phonons at Γ and the response to a field (r2SCAN+rVV10) gives the cesium lutetium cadmium telluride CsLuCdTe3 (Cmcm) (temperature: 300, bands: hse06, carriers: electrons, doping: 19) a static permittivity entered in the AMSET transport calculation of 11.8 and a ħω_po of 15 meV. phonons at Γ and the response to a field (r2SCAN) gives CuBe2BS4 (Pmn21) (temperature: 300, bands: hse06, carriers: holes, doping: 19) a static permittivity entered in the AMSET transport calculation of 7.8 and a ħω_po of 74 meV. phonons at Γ and the response to a field (r2SCAN) predicts that NaInS2 (R-3m) (temperature: 300, bands: hse06, carriers: holes, doping: 19) has a static permittivity entered in the AMSET transport calculation of 13.7 and a ħω_po of 37 meV. phonons at Γ and the response to a field (r2SCAN+rVV10) gives the sodium bismuth telluride NaBiTe2 (R-3m) (temperature: 600, carriers: holes, doping: 19) a static permittivity entered in the AMSET transport calculation of 42.0 and a ħω_po of 18 meV.